Calculated properties

## V3Sr5O13 [No. 176]
r2SCAN, with HSE06's ε∞ results
low-frequency dielectric constant: 9.8

## anatase TiO2 [I41/amd]
r2SCAN results
low-frequency dielectric constant: 47.0
experiment: static permittivity = 31 (anatase)